Calculated properties

Formula  Symmetry  Case  Theory  Result  expt.
intermetallic Fe₂Pt₃Ni₃  Pmm2, No. 25  (001) in-plane biaxial strain of +0.8%  PBE  theoretical E_gap 0.0 eV  -
3C-GaP  -  -  PBE  theoretical direct band gap 1.586 eV  smallest direct gap = 2.78 eV (zincblende, 300 K, at zone centre)
intermetallic Pd₃Ga₂Sn₂  Cm, No. 8  -  SevenNet-l3i5 (machine-learned potential)  volume per atom 19 A^3/atom  -
intermetallic Ni₃Sn₂Bi₂  C2/m, No. 12  -  PBEsol  volume per atom 19 A^3/atom  -